We ran r²SCAN on Sc4ZnGa in P2_1/m, #11 and found that its bare plasma frequency ωpl is 2.04 eV, its rms band velocity at the Fermi level is 2.06 ×10⁵ m/s, its figure of merit ρ0λ is 26.1 ×10⁻¹⁶ Ω m², its ωp,min is 1.78 eV, its maximum Drude plasma frequency is 2.25 eV and its electrical resistivity times electron mean free path (ρ·λ) for transport along the best axis is 22.1 ×10⁻¹⁶ Ω m².

We ran r²SCAN on Mn2Pd9Te in P4/mmm and found that its bare plasma frequency ωpl is 3.66 eV, its rms band velocity at the Fermi level is 3.30 ×10⁵ m/s, its figure of merit ρ0λ is 14.8 ×10⁻¹⁶ Ω m², its ωp,min is 3.37 eV, its maximum Drude plasma frequency is 3.80 eV and its electrical resistivity times electron mean free path (ρ·λ) for transport along the best axis is 13.7 ×10⁻¹⁶ Ω m².

We ran r²SCAN on CaCl3F12 in R3c, #161 and found that its bare plasma frequency ωpl is 0.22 eV, its rms band velocity at the Fermi level is 0.19 ×10⁵ m/s, its figure of merit ρ0λ is 204 ×10⁻¹⁶ Ω m², its ωp,min is 0.20 eV, its maximum Drude plasma frequency is 0.24 eV and its electrical resistivity times electron mean free path (ρ·λ) for transport along the best axis is 164 ×10⁻¹⁶ Ω m².

We ran r²SCAN+rVV10 on La4As2SeS in Imma, #74 and found that its bare plasma frequency ωpl is 3.93 eV, its rms band velocity at the Fermi level is 6.71 ×10⁵ m/s, its figure of merit ρ0λ is 22.2 ×10⁻¹⁶ Ω m², its ωp,min is 3.83 eV, its maximum Drude plasma frequency is 4.02 eV and its electrical resistivity times electron mean free path (ρ·λ) for transport along the best axis is 21.5 ×10⁻¹⁶ Ω m².

We ran r²SCAN on neodymium disulfide (NdS2) in P4/nmm, #129 and found that its bare plasma frequency ωpl is 5.08 eV, its rms band velocity at the Fermi level is 11.9 ×10⁵ m/s, its figure of merit ρ0λ is 22.6 ×10⁻¹⁶ Ω m², its ωp,min is 0.25 eV, its maximum Drude plasma frequency is 6.22 eV and its electrical resistivity times electron mean free path (ρ·λ) for transport along the best axis is 15.1 ×10⁻¹⁶ Ω m².

When Sr3Ag4In4 in Immm, #71 is calculated with r²SCAN, the bare plasma frequency ωpl is 3.73 eV, the rms band velocity at the Fermi level is 6.04 ×10⁵ m/s, the figure of merit ρ0λ is 23.3 ×10⁻¹⁶ Ω m², the ωp,min is 3.28 eV, the maximum Drude plasma frequency is 3.98 eV and the electrical resistivity times electron mean free path (ρ·λ) for transport along the best axis is 20.6 ×10⁻¹⁶ Ω m².

When FrZn3F9 in P6/mmm, #191 is calculated with r²SCAN, the bare plasma frequency ωpl is 2.63 eV, the rms band velocity at the Fermi level is 3.19 ×10⁵ m/s, the figure of merit ρ0λ is 23.2 ×10⁻¹⁶ Ω m², the ωp,min is 2.39 eV, the maximum Drude plasma frequency is 3.05 eV and the electrical resistivity times electron mean free path (ρ·λ) for transport along the best axis is 17.3 ×10⁻¹⁶ Ω m².

We ran r²SCAN on Y4Ru3Cu in P4/mmm, #123 and found that its bare plasma frequency ωpl is 4.37 eV, its rms band velocity at the Fermi level is 5.69 ×10⁵ m/s, its figure of merit ρ0λ is 15.7 ×10⁻¹⁶ Ω m², its ωp,min is 4.14 eV, its maximum Drude plasma frequency is 4.81 eV and its electrical resistivity times electron mean free path (ρ·λ) for transport along the best axis is 14.1 ×10⁻¹⁶ Ω m².

When K2ScPaSe4 in P2/m, #10 is calculated with r²SCAN+rVV10, the bare plasma frequency ωpl is 1.08 eV, the rms band velocity at the Fermi level is 1.87 ×10⁵ m/s, the figure of merit ρ0λ is 81.6 ×10⁻¹⁶ Ω m², the ωp,min is 0.13 eV, the maximum Drude plasma frequency is 1.54 eV and the electrical resistivity times electron mean free path (ρ·λ) for transport along the best axis is 43.0 ×10⁻¹⁶ Ω m².

When Sr3Mg2In7 in R-3m, #166 is calculated with r²SCAN, the bare plasma frequency ωpl is 4.91 eV, the rms band velocity at the Fermi level is 7.79 ×10⁵ m/s, the figure of merit ρ0λ is 17.2 ×10⁻¹⁶ Ω m², the ωp,min is 3.97 eV, the maximum Drude plasma frequency is 5.32 eV and the electrical resistivity times electron mean free path (ρ·λ) for transport along the best axis is 15.0 ×10⁻¹⁶ Ω m².

We ran r²SCAN on Hf4BiSbAs2 in P-6m2, #187 and found that its bare plasma frequency ωpl is 2.40 eV, its rms band velocity at the Fermi level is 4.46 ×10⁵ m/s, its figure of merit ρ0λ is 42.7 ×10⁻¹⁶ Ω m², its ωp,min is 1.99 eV, its maximum Drude plasma frequency is 2.58 eV and its electrical resistivity times electron mean free path (ρ·λ) for transport along the best axis is 36.9 ×10⁻¹⁶ Ω m².

We ran r²SCAN on Hf2NbSi2 in P4/mbm, #127 and found that its bare plasma frequency ωpl is 3.66 eV, its rms band velocity at the Fermi level is 5.18 ×10⁵ m/s, its figure of merit ρ0λ is 19.6 ×10⁻¹⁶ Ω m², its ωp,min is 3.33 eV, its maximum Drude plasma frequency is 3.81 eV and its electrical resistivity times electron mean free path (ρ·λ) for transport along the best axis is 18.4 ×10⁻¹⁶ Ω m².

We ran r²SCAN on Zr10Sn3Bi3 in P-62m and found that its bare plasma frequency ωpl is 2.27 eV, its rms band velocity at the Fermi level is 2.81 ×10⁵ m/s, its figure of merit ρ0λ is 32.0 ×10⁻¹⁶ Ω m², its ωp,min is 1.21 eV, its maximum Drude plasma frequency is 3.54 eV and its electrical resistivity times electron mean free path (ρ·λ) for transport along the best axis is 15.4 ×10⁻¹⁶ Ω m².

We ran r²SCAN on K3Au5Tl in Imma, #74 and found that its bare plasma frequency ωpl is 2.53 eV, its rms band velocity at the Fermi level is 4.57 ×10⁵ m/s, its figure of merit ρ0λ is 39.9 ×10⁻¹⁶ Ω m², its ωp,min is 2.00 eV, its maximum Drude plasma frequency is 3.13 eV and its electrical resistivity times electron mean free path (ρ·λ) for transport along the best axis is 29.5 ×10⁻¹⁶ Ω m².

When NiPt in R-3m, #166 is calculated with r²SCAN, the bare plasma frequency ωpl is 6.96 eV, the rms band velocity at the Fermi level is 6.38 ×10⁵ m/s, the figure of merit ρ0λ is 7.45 ×10⁻¹⁶ Ω m², the ωp,min is 4.86 eV, the maximum Drude plasma frequency is 7.81 eV and the electrical resistivity times electron mean free path (ρ·λ) for transport along the best axis is 6.25 ×10⁻¹⁶ Ω m².

When Au5Al3 in P4/mmm, #123 is calculated with r²SCAN, the bare plasma frequency ωpl is 6.61 eV, the rms band velocity at the Fermi level is 11.1 ×10⁵ m/s, the figure of merit ρ0λ is 13.4 ×10⁻¹⁶ Ω m², the ωp,min is 4.07 eV, the maximum Drude plasma frequency is 7.57 eV and the electrical resistivity times electron mean free path (ρ·λ) for transport along the best axis is 10.5 ×10⁻¹⁶ Ω m².